orthorhombic Ta2MnVPt4 (Cmmm) / HSE06 / ΔHf -0.74 eV atom⁻¹
orthorhombic Mg2Zr3In3 (C222) / r2SCAN / volume per atom 22.4 Å³ per atom
cubic Ti3Ga (Pm-3m) / r²SCAN-L / DOS within ~0.2 eV of EF 1.000 states/eV per atom
Cs2ZrBr5I (I4mm) / SevenNet-l3i5 (machine-learned potential) / C44 4.81 GPa / Poisson's ratio (Voigt–Reuss–Hill average) 0.304 / polycrystalline longitudinal sound velocity 1.883 km s⁻¹ / polycrystalline transverse sound velocity 1.000 km s⁻¹ / Debye temperature derived from elastic moduli 96.55 K
rhombohedral PtIr2Si4 (R-3m), under 3 GPa pressure / OFR2 / DOS within ~0.2 eV of EF 0.321 states/eV per atom
fluorite calcium fluoride, uniaxial strain ∥ [111]: -2.25%, transverse dimensions constant / r2SCAN / calculated band gap 8.12 eV [experiment: unstrained CaF2 (Fm-3m): band gap = 12.6 eV]
tetragonal LaPdZnGe2 (I-4m2) / r2SCAN / DOS within ~0.2 eV of EF 0.243 states/eV per atom / Drude plasma energy ħω_p averaged over directions 4.146 eV / bare in-plane plasma frequency ωp,ab 4.348 eV / Drude plasma energy ħω_p along the c axis 3.710 eV / directionally averaged resistivity–mean free path product 21.41 10⁻¹⁶ Ω m² / in-plane ρλ product 20.61 10⁻¹⁶ Ω m²
trigonal K3Ta2AsO9 (P-3m1) / r2SCAN / ΔHf -2.43 eV atom⁻¹
rhombohedral RbLaS2 (R3m) / r2SCAN / min. optical phonon freq. at Γ (imag. as negative) 61.13 cm⁻¹ / orientation-averaged phonon thermal conductivity at 300 K 2.902 W/mK / κ_lat ⊥ c at 300 K 3.599 W/mK / lattice thermal conductivity parallel to c (300 K) 1.508 W/mK / average lattice thermal conductivity of the isotopically pure crystal at 300 K 2.918 W/mK
tetragonal CaPtAl3 (I4mm) / PBEsol / ΔHf -0.67 eV atom⁻¹
Cd5Hg3S8 (P3m1) / HSE06 / volume per atom 25.7 Å³ per atom
orthorhombic Sc3Sb2Te (Immm) / r2SCAN / DOS within ~0.4 eV of EF 0.439 states/eV per atom
hexagonal SrPt6B2 (P6/mmm) / SevenNet-0 (machine-learned potential) / min. optical phonon freq. at Γ (imag. as negative) 66.58 cm⁻¹
Mg3Hg2O5 (C2/m) / r2SCAN / volume per atom 11.5 Å³ per atom
hexagonal Zr2CTe (P63/mmc), keeping the Zr2BTe lattice / r2SCAN / mean nearest-neighbour (NN) spacing 2.570 Å / ⟨d⟩ from the C site to its 6 NNs 2.416 Å
TiMo2Al9 (Fmmm) / r²SCAN+rVV10 / volume per atom 15.0 Å³ per atom